Computed values

The (S_As + V_Ga) complex in GaAs (charge -2, C3v symmetry) was studied in RPBE at r2SCAN's lattice, where its S–Ga separation averaged over 3 neighbours of the defect's sulfur atom (64-site supercell, single-k-point sampling) equals 2.389 angstrom. O transfer from adsorbed HCOOH to the surface, leaving adsorbed CHOH, on Rh(211) already bearing 1.7 MeCp ligands per square nanometer (1.78 nm² cell) was studied in optB88-vdW//rev-vdW-DF2 (remark: not checked against measurements; the layer has a lower arrangement that the search missed), where its ΔE_rxn (species adsorbed separately) equals -0.17 eV. Within PBEsol on HSE06 geometries, an interstitial vanadium atom in zinc-blende SiGe [F4̄3m] (an ordered alloy, charge +1, spin 2, about Td symmetry, nucleus: Si with 4 Ge at 2.40 Å, 9.91 Å from the atom with the most spin, mean of 12 alike) (remark: the ground state is unsure; not a gapped ground state in this method) is found to have a net spin within the atom's Voronoi cell of 0.004 electrons. F on O's site next to Zr on Hf's site in monoclinic HfO2 [P21/c] (in its lowest form at each charge) was studied in hybrid DFT (HSE06) (remark: not checked against measurements), where its relaxation volume ΔV_rel of the 0 charge state equals 3.0 Å^3. Within DFT (r2SCAN), Br diffusing interstitially in cubic IrAl [Pm3̄m] (remark: not checked against measurements; the real crystal is probably full of vacancies, unlike this ideal one; the small cell strains the interstitial, raising its energy; the small cell strains the saddle, raising its energy; the path seems to pass a lower site, so the real barrier is higher) is found to have an Em (3D diffusion, without ZPE) of 1.05 eV and a migration energy for three-dimensional diffusion including zero-point energy of 1.04 eV. Within DFT (r2SCAN), near-interfacial oxygen vacancy in the HfSiO₄/Si(001) system (2.9 Å into the amorphous HfSiO4 from interface 2, the lower (001) face of Si against HfSiO4, at a site bonded to 3 Hf) (remark: one site in one model; shallow levels aren't counted; includes a wider rearrangement of the stack; a lower structure may be missing) is found to have a stable defect charge at EF − EV = 0, with EV that of Si of 2 e and a stable charge q with the Fermi energy at the bottom of the Si conduction band of 0.00 e. Within ωB97M-V//r2SCAN+rVV10 with a CCSD(T) cluster correction, the etch step (*N)2(*NH)SiF + HF(g) + H2O(g) → (*N)(*NH)SiF2 + *NH + H2O(g) (HF breaking the Si-N back bond (to *N), with H2O as the proton's relay) on NH₂/NH-terminated β-Si₃N₄(0001) (6.0 and 6.0 nm⁻², respectively) (1.50 nm² cell) (remark: r2SCAN+rVV10 missed its lab check on barriers; a barrierless path may exist; a higher saddle may lie on the way; the saddle covers only a later part of the step) is found to have an activation barrier relative to the adsorbed state of 1.33 eV and a transition-state energy relative to the separated reactants of 0.15 eV. Mg on Ge's site in alpha-quartz GeO2 [P3121] (charge +2, spin 2, about C1 symmetry, nucleus: O with 1 Ge at 1.82 Å and 1 Mg at 2.13 Å, 3.07 Å from the atom with the most spin, mean of 3 alike) was studied in hybrid DFT (HSE06) (remark: a lower, rearranged state exists; the ground state is unsure), where its ¹⁷O principal hyperfine coupling constant (smallest in magnitude) equals 20.3 MHz, its intermediate-magnitude principal value of the ¹⁷O hyperfine tensor equals 21.8 MHz, its ¹⁷O HFC principal value Aii (greatest in magnitude) equals -79.9 MHz and its A_iso^core(¹⁷O) equals 28.8 MHz. Within HSE06 ΔSCF on r2SCAN geometries, an O atom (neighbours Ga at 1.84 Å (which has 4 O), Ga at 1.86 Å (4 O), Zn at 1.95 Å (4 O)) in amorphous gallium-zinc oxide (1:1 Ga:Zn) (defect-free, quenched sample 6) (remark: not checked against measurements; a learned potential made the glass) is found to have an O 1s core-level binding energy shift relative to the O average in the defect-free film of 0.43 eV. Within r2SCAN on r2SCAN+rVV10 geometries, a polar o-phase (Pca21) ZrO₂ (101) film with 4 layers of metal ions and vacuum on both sides (polar axis c, with 1 × (OH⁻ added on the positive face and H⁺ added on the negative face) per 37 Å² cell) (remark: not checked against measurements; the bare film is only metastable) is found to have a ΔE_rxn per pair of charges added to the faces (clean-slab reference, H₂O consumed, exothermic if negative) of -2.593 eV. Ge on Al's site next to Si on Al's site in wurtzite AlN [P63mc] (charge +1, spin 1/2, about Cs symmetry, nucleus: N with 1 Si at 1.72 Å, 2 Al at 1.89 Å and 1 Ge at 2.24 Å, 2.24 Å from the atom with the most spin) was studied in DD-PBE0 on HSE06 geometries (remark: this charge is never the stable one), where its ¹⁴N Fermi contact hyperfine constant equals 97.4 MHz, its ¹⁴N anisotropic hyperfine constant b (A∥ = a + 2b) equals 10.3 MHz, its ¹⁴N quadrupole coupling constant e²qQ/h equals -0.79 MHz and its net spin within the atom's Voronoi cell equals 0.228 electrons. An O atom (bonded to 1 In, 1 Ga and 2 Zn; 3.35 Å from the defect) at an O vacancy with one H 2.4 Å away (charge -1; as H on metal; the missing O was bonded to 2 In, 1 Ga and 1 Zn; the metals nearest to the vacant site are In at 1.7 Å, Ga at 1.9 Å, Zn at 2.3 Å, In at 2.6 Å and Zn at 3.4 Å) in amorphous In-Ga-Zn oxide (In:Ga:Zn = 1:3:6) was studied in DFT (r2SCAN) (remark: not checked against measurements; a learned potential made the glass; it may ionize in a larger cell; metals trap two of the electrons, and in HSE06 such forms are almost never as stable as charge +1; without the cell's charged background, about 0.2 eV higher per unit of positive charge; with the core hole its sign may differ), where its O 1s BE shift (initial state only) vs. mean O BE of the defect-free film equals -0.18 eV and its ΔEB(O 1s, initial state) with respect to the same site in the defect-free cell equals -0.01 eV.